Calculated properties

With N12, we obtain for the (010) surface of CoPt5 [Cmmm] (5.8 Å film) (remark: doubtful: it includes the strain energy of another functional's geometry) a surface formation energy of 1.9 J/m^2.

Calculations on the (110) face of ordered MgIn0.75Ga0.25 [P4/mmm] (11.3-Å-thick slab) with r2SCAN yield a surface formation energy of 0.7 J/m^2.

Calculations on the (11-20) face of PtPd [P-6m2] (4.1-Å-thick slab) with PBEsol yield a surface formation energy of 2.2 J/m^2.

Calculations on the (001) face of cubic Zr2C (7.0-Å-thick slab) with HSE06 (remark: doubtful: it includes the strain energy of another functional's geometry) yield a surface formation energy of 1.9 J/m^2.

With PBEsol, we obtain for the (100) surface of Pt5Sn [C2/m] (16.7 Å film) a surface formation energy of 2.0 J/m^2.

With HISS, we obtain for the (010) surface of BiAsS3 [Pnma] (7.5 Å film) (remark: doubtful: it includes the strain energy of another functional's geometry) a surface formation energy of 0.2 J/m^2.

With MACE-MPA-0+D3(BJ) (machine-learned potential), we obtain for the (100) face of GeO2 [Pnma] (7.2-Å-thick slab) a surface formation energy of 1.4 J/m^2.

Calculations on the (100) face of LiRuO3 [Pnma] (10.3-Å-thick slab) with MACE-MPA-0 (machine-learned potential) yield a surface formation energy of 0.9 J/m^2.

Calculations on the (11-20) surface of Nb3V4Sn2 [P-3m1] (6.7 Å film) with PET-MAD-S 1.6 (machine-learned potential) yield a surface formation energy of 2.1 J/m^2.

With r²SCAN+SOC, we obtain for the (10-10) face of ScZr8 [P6/mmm] (22.3-Å-thick slab) (remark: doubtful: it includes the strain energy of another functional's geometry) a surface formation energy of 2.0 J/m^2.

Calculations on the (010) face of Ti5In [Amm2] (7.3-Å-thick slab) with HSE06 (remark: doubtful: it includes the strain energy of another functional's geometry) yield a surface formation energy of 1.9 J/m^2.

With r2SCAN, we obtain for the (001) face of VPd [P4/nmm] (5.9-Å-thick slab) a surface formation energy of 1.7 J/m^2.

With r²SCAN+rVV10, we obtain for the (010) face of double perovskite LiLa2ReO6 (5.7-Å-thick slab) (remark: doubtful: it includes the strain energy of another functional's geometry) a surface formation energy of 1.4 J/m^2.

Calculations on the (001) face of HfNi4P2 [P42/mnm] (8.8-Å-thick slab) with PBEsol yield a surface formation energy of 2.3 J/m^2.

Calculations on the (001) face of gamma-LiFeO2 [I41/amd] (8.1-Å-thick slab) with MACE-MPA-0 (machine-learned potential) yield a surface formation energy of 0.8 J/m^2.

With MACE-MPA-0 (machine-learned potential), we obtain for the (100) face of MgAgCu2 [I-4m2] (7.7-Å-thick slab) a surface formation energy of 1.0 J/m^2.

With HSE06, we obtain for the (11-20) face of Na6AsBi [P-6m2] (13.1-Å-thick slab) a surface formation energy of 0.4 J/m^2.

With r2SCAN, we obtain for the (100) face of CaPdMnGe2 [I-4m2] (4.1-Å-thick slab) a surface formation energy of 1.1 J/m^2.

Calculations on the (11-20) face of PdPtGe [P3m1] (4.1-Å-thick slab) with LDA (remark: doubtful: it includes the strain energy of another functional's geometry) yield a surface formation energy of 1.7 J/m^2.

With r²SCAN+rVV10, we obtain for the (010) face of MgLa2Co2 [Immm] (5.7-Å-thick slab) a surface formation energy of 1.0 J/m^2.

With PBEsol, we obtain for the (001) surface of Li3Ba2NbN4 [C2/c] (4.8 Å film) a surface formation energy of 0.8 J/m^2.

Calculations on the (100) surface of HfRu2Si2 [I4/mmm] (8.1 Å film) with r2SCAN yield a surface formation energy of 2.5 J/m^2.

With vdW-DF3-opt1, we obtain for the (11-20) face of YAgS2 [P3m1] (6.0-Å-thick slab) (remark: doubtful: it includes the strain energy of another functional's geometry) a surface formation energy of 0.8 J/m^2.

Calculations on the (110) surface of Hf2ZrC3 [I4/mmm] (9.3 Å film) with PBEsol yield a surface formation energy of 1.9 J/m^2.

Calculations on the (100) surface of AuAg [Pmma] (11.9 Å film) with EAM (force field) yield a surface formation energy of 1.0 J/m^2.

Calculations on the (010) face of Mn2Fe2Co [Fmmm] (3.9-Å-thick slab) with WC (remark: doubtful: it includes the strain energy of another functional's geometry) yield a surface formation energy of 3.0 J/m^2.

With HSE06, we obtain for the (110) face of Ti2CO [I41/amd] (9.0-Å-thick slab) (remark: doubtful: it includes the strain energy of another functional's geometry) a surface formation energy of 2.8 J/m^2.

With PBEsol, we obtain for the (11-20) face of NbIrCo [P63/mmc] (8.4-Å-thick slab) a surface formation energy of 2.6 J/m^2.

With r²SCAN+SOC, we obtain for the (11-20) surface of La2SbSe [R-3m] (11.1 Å film) (remark: doubtful: it includes the strain energy of another functional's geometry) a surface formation energy of 1.0 J/m^2.

Calculations on the (100) face of LiSrBi [Pnma] (8.1-Å-thick slab) with PET-OMat-S (machine-learned potential) (remark: doubtful: the cells may differ in a second way, such as a distortion that only some of them made, so their differences needn't come from the stated change) yield a surface formation energy of 0.6 J/m^2.

With HSE06, we obtain for the (101) surface of VW4Si3 [I4/mcm] (4.3 Å film) (remark: doubtful: it includes the strain energy of another functional's geometry) a surface formation energy of 2.4 J/m^2.

With PET-OMat-S (machine-learned potential), we obtain for the (110) face of Nb8Ge [Fmmm] (8.3-Å-thick slab) a surface formation energy of 2.0 J/m^2.